Calculated properties

Formula & Space group & Method & Remark & E_mix (ref. CrMoB and NiMoB, both P4/nbm) [meV atom⁻¹] \\
\hline
Cr7NiMo8B8 & Cm & HISS & doubtful: it includes the strain energy of another functional's geometry & 6.620 \\